Computed values

Within r²SCAN, Mn7AuN2 [P4/mmm] is found to have a mean interband ε2 from 800 to 2500 nm of 18.
Ru2Rh2Pt [P-3m1] was studied in r²SCAN, where its mean interband ε2 from 800 to 2500 nm equals 95.
Within r²SCAN, ScZn2Si2 [C2/m] is found to have a mean interband ε2 from 800 to 2500 nm of 26.
Sc3Pd2Si3 [Cmcm] was studied in r²SCAN, where its mean interband ε2 from 800 to 2500 nm equals 30.
LaBi2 [Cmmm] was studied in r2SCAN+rVV10, where its mean interband ε2 from 800 to 2500 nm equals 30.
PtIn2Bi2Se2 [C2/m] was studied in r2SCAN+rVV10, where its mean interband ε2 from 800 to 2500 nm equals 15.
CoGe2 [Pnnm] was studied in r²SCAN, where its mean interband ε2 from 800 to 2500 nm equals 15.
LiGe [I4_1/amd] was studied in r²SCAN, where its mean interband ε2 from 800 to 2500 nm equals 34.
Within r²SCAN, HfCoGa2 [I4mm] is found to have a mean interband ε2 from 800 to 2500 nm of 31.
Within r²SCAN, BaPtAuAl5 [Imm2] is found to have a mean interband ε2 from 800 to 2500 nm of 26.
TmAu4 [I4/m] was studied in r²SCAN, where its mean interband ε2 from 800 to 2500 nm equals 23.
Within r²SCAN, PrCo2As2 [I4/mmm] is found to have a mean interband ε2 from 800 to 2500 nm of 25.